First-principles data

OFR2 predicts that InSn in Pmmn (remark: doubtful: it includes the strain energy of another functional's geometry) has a heat of formation of 0.08 eV atom⁻¹.
DFT-r2SCAN gives Nb4NiP in P4/mcc a heat of formation of -0.50 eV atom⁻¹.
DFT-r2SCAN gives TiMoSi4 in C2/m a heat of formation of -0.32 eV atom⁻¹.
rVV10 predicts that Sn2GeZnO4 in Pm has a heat of formation of -1.31 eV atom⁻¹.
DFT-PBEsol predicts that ordered Ta0.5Nb0.5Co in P21/m has a heat of formation of -0.20 eV atom⁻¹.
DFT-r2SCAN predicts that Sr2Cd2P3 in C2/m has a heat of formation of -0.88 eV atom⁻¹.
DFT (LDA) predicts that Mo2Ir5Pt in Amm2 has a heat of formation of -0.33 eV atom⁻¹.
rMS-RPBEl predicts that ZrNb3C3 in R3m (remark: doubtful: it includes the strain energy of another functional's geometry) has a heat of formation of -0.57 eV atom⁻¹.
DFT-r2SCAN predicts that HgZn2S3 in P3m1 has a heat of formation of -0.71 eV atom⁻¹.
r2SCAN+SOC gives TiPt8 in I4/mmm (remark: doubtful: it includes the strain energy of another functional's geometry) a heat of formation of -0.46 eV atom⁻¹.
MACE-MPA-0 (machine-learned potential) gives Ba3Ca3As4P2 in R32 a heat of formation of -1.04 eV atom⁻¹.
SCAN+rVV10 predicts that Au2GeSb in R-3m (remark: doubtful: it includes the strain energy of another functional's geometry) has a heat of formation of -0.08 eV atom⁻¹.